- initially clean GaN(10-10) with 1.0 adsorbed HBr molecules per nm², lateral cell area of 0.99 nm²: r²SCAN+rVV10 (remark: from a provisional projection) back-bond strength as mean ICOHP before modification, Ga–N bonds that stay intact at surface Ga bonding to 1 added Br -6.69 eV, average Ga-N back-bond ICOHP after surface modification (unbroken bonds, surface Ga with 1 added Br) -5.42 eV